Calculations on [TiO(H2O)5]²⁺ + C2H6O2 = [TiO(C2H6O2)(H2O)3]²⁺ + 2 H2O (aqueous) (ligand, in any protonation state: ethylene glycol) with ωB97M-V/SMD//B3LYP-D4 with 12 explicit outer waters (remark: not checked against measurements, and ωB97M-V/SMD's mean absolute error on binding constants is 2.5 log units) yield a decadic logarithm of Keq at 25 °C of 1.9 and a standard Gibbs free energy change for the reaction at 25 °C of -10.9 kJ/mol.

Calculations on gaseous SeBr3 (name: selenium tribromide) with binary-encounter-Bethe (BEB) theory on G0W0 levels//ωB97X-D3(BJ) (remark: not checked against measurements) yield an electron-impact ionisation rate coefficient for Maxwellian electrons at kT = 2 eV of 6.8e-16 m³/s, an electron-impact ionisation rate coefficient for Maxwellian electrons at kT = 3 eV of 5.3e-15 m³/s, an electron-impact ionisation rate coefficient for Maxwellian electrons at kT = 5 eV of 3.2e-14 m³/s and an electron-impact ionisation rate coefficient for Maxwellian electrons at kT = 10 eV of 1.5e-13 m³/s.

With HSE, we obtain for the point defect Mo_In in cubic indium oxide (charge +1, spin 1, on the In site with 6 O at a mean 2.19 Å, about C2 symmetry, nucleus: In with 6 O at 2.13 to 2.26 Å, 3.38 Å from the atom with the most spin, mean of 2 alike) a NQCC of ¹¹⁵In of 114 MHz, an electric field gradient asymmetry parameter of 0.81, a net unpaired spin inside the atomic Voronoi polyhedron of 0.009 electrons, a net s-electron spin within the atom's projector augmented-wave sphere of 0.008 electrons and a l = 1 component of the spin population in the atom's PAW sphere of 0.003 electrons.

Calculations on subsurface interstitial C under the Al-terminated NiAl(100) surface (1.5 C atoms/nm², most stable site up to 2.15 Å deep) with rev-vdW-DF2 (remark: this method missed its lab check on pure metals; a host atom moved far off its site; metastable, as a structure with a displaced host atom lies lower) yield an energy with respect to surface-adsorbed C of 2.04 eV.

With r²SCAN, we obtain for a-Sn-Zn-O (Sn:Zn = 1:2) containing an H_i defect (charge q = -1, H threefold coordinated to Zn at 1.61, 1.91 and 1.91 Å, with its closest O 2.47 Å away) (remark: a learned potential made the glass; this method's wavenumbers just missed their lab check) a highest harmonic wavenumber of H of 1665 cm⁻¹ and a net Bader charge of H of -0.44 e.

With HSE06 ΔSCF on r2SCAN geometries, we obtain for amorphous InGaZnO_x (In/Ga/Zn molar ratio 2/1/3) (quenched structure 5, no defects) (remark: such values missed their lab check; a learned potential made the glass) a change in the mean O 1s − In 3d binding energy difference relative to crystalline In2O3 of 0.10 eV, a shift of the average ΔBE (O 1s − Ga 2p) from its value in crystalline β-Ga2O3 of -0.24 eV and a change in the mean O 1s − Zn 2p binding energy difference relative to crystalline ZnO of -0.34 eV.

Calculations on the (N_C–Be_Si) defect complex in 4H-silicon carbide (P63mc, no. 186) (4H polytype, charge 0, spin 1/2, on the hexagonal site of C and the hexagonal site of Si, about Cs symmetry, nucleus: C with 3 Si at 1.86 Å, with the most spin) with r2SCAN on HSE06 geometries yield a net unpaired spin inside the atomic Voronoi polyhedron of 0.482 electrons.

With harmonic transition-state theory on rev-vdW-DF2, we obtain for the reaction Al(N(CH3)2)(iPr-amd)* → Al(N(CH3)2)* + iPr-amd* on Al/Cu-terminated θ-CuAl2(101) (iPr-amd: N,N'-diisopropylacetamidinate) (remark: this method missed its lab check on barriers; the saddle has no imaginary mode on a rigid slab; the surface itself rearranges; the barrier may be too low, as DFT didn't follow the whole path; DFT didn't follow the whole path) a base-10 logarithm of the forward reaction rate constant in s⁻¹ at 200 °C of -4.2, a base-10 logarithm of the forward reaction rate constant in s⁻¹ at 300 °C of -1.3, a base-10 logarithm of the forward reaction rate constant in s⁻¹ at 400 °C of 0.7 and a 300 °C reverse rate constant per site at unit coverages, log10(k/s⁻¹) of 3.3.

Calculations on Rh dissolved in VN (vanadium nitride) (P-6m2, no. 187) (chemical potentials bounded by the elemental phases or spontaneous vacancy formation, competing compounds not considered) with PBEsol on r2SCAN geometries (remark: not checked against measurements) yield an equilibrium Ea for interstitial diffusion from the ground-state site, V-rich of 8.90 eV and an equilibrium Ea for interstitial diffusion from the ground-state site, N-rich of 11.66 eV.

Calculations on gaseous SbH2(NiPr2)⁻ (doublet, anion of: (diisopropylamido)dihydridoantimony) with ωB97X-D3(BJ) (remark: the ion is at best metastable) yield a max Hirshfeld ρ_spin (one lone H on the central Sb) of 0.09 and a diisopropylamido-ligand Hirshfeld spin of 0.30.

Calculations on the transition state of the gas-phase protolysis Cu(iPr-amd) + (CH3)2NNH2 → Cu(CH3N(CH3)NH) + HiPr-amd (singlet path; HiPr-amd: N,N'-diisopropylacetamidine, iPr-amd: N,N'-diisopropylacetamidinate) with ωB97X-D3(BJ) yield an abs(ν_imag) of 1344 cm⁻¹ and a Hirshfeld group charge Q of the atoms originating from the first reactant of 0.09 e.

Calculations on the gas-phase abstraction Cu(P(CH3)3)(acac) + H → Cu(CH3C(O)CHC(CH2)O)(P(CH3)3) + H2 (acac: acetylacetonate) with transition-state theory with Eckart tunneling on PW6B95-D3(BJ)//ωB97X-D3(BJ) (remark: not checked against measurements) yield a base-10 logarithm of the limiting high-pressure rate constant k∞ in cm³ molecule⁻¹ s⁻¹ at 100 °C of -13.1, a base-10 logarithm of the limiting high-pressure rate constant k∞ in cm³ molecule⁻¹ s⁻¹ at 200 °C of -12.7, a base-10 logarithm of the limiting high-pressure rate constant k∞ in cm³ molecule⁻¹ s⁻¹ at 300 °C of -12.3 and a base-10 logarithm of the limiting high-pressure rate constant k∞ in cm³ molecule⁻¹ s⁻¹ at 400 °C of -12.0.

With PBEsol on HSE06 geometries, we obtain for the (Sn_Hf–Sc_Hf) defect complex in monoclinic hafnium oxide (charge 0, spin 1/2, about C1 symmetry, nucleus: O with 3 Hf at 2.04 to 2.19 Å, 2.69 Å from the atom with the most spin) (remark: the sign means little, as η is near 1) an eQV_zz/h at the ¹⁷O nucleus of -1.40 MHz.

With r2SCAN+rVV10, we obtain for a surface Al atom (bonded to 3 N and F; 1.8 Å below the adsorbate-free surface's top heavy atom; one of 2 alike) beside intact adsorbed HBr on F/AlN(0001) at θ = 0.75 F per surface Al (areal coverage of 1.00 per square nanometer) (remark: the slab has an unscreened polarization field; at best metastable, as a reacted form is lower; a bond of the surface opens) a smallest bond length d(Al–N) of 1.87 Å, a largest bond length d(Al–N) of 1.91 Å and an internuclear distance of the aluminum-fluorine bond of 1.92 Å.

Calculations on Ag migration by the vacancy mechanism in NbSi2 (P6222) (on Nb's site, paired with a vacancy of Nb) with PBEsol on r2SCAN geometries (remark: not checked against measurements) yield a solute–vacancy binding energy (positive = attractive) of 0.13 eV.

With TASK on r2SCAN geometries, we obtain for 4H-SiC (P63mc) with Be on 1.56% of the C sites (7.6×10²⁰ cm⁻³) (periodic array of neutral dopants, site beside 4 Si (quasi-cubic), at the undoped r2SCAN lattice, site symmetry 3m, no spin-orbit coupling) (remark: not checked against measurements; another form is close in energy, and other methods may prefer it; the valence band edge is ill-defined) a majority-spin VB edge shift (doped − undoped), lowest split level of -0.134 eV, a share of the majority-spin VBM spectral weight carried by the lowest split level of 72 %, an energy of the second-lowest majority-spin VBM-derived level relative to the undoped VBM of 0.664 eV and a 2nd-lowest Ev sublevel spectral weight (majority spin) of 25 %.